At the r2SCAN+rVV10 level, RhZn3As3 [R-3] shows a mass per unit volume of 6.83 g cm⁻³, a formation energy with respect to competing phases of 265 meV atom⁻¹, a cohesive energy of 2.95 eV/atom and a N(EF) of 0.19 per eV per atom.